Simulation summary

Ge2Ga2Te5 (P-3m1) by PET-OMat-S (machine-learned potential) (remark: doubtful: it includes the strain energy of another functional's geometry) → enthalpy of formation -0.1 eV/atom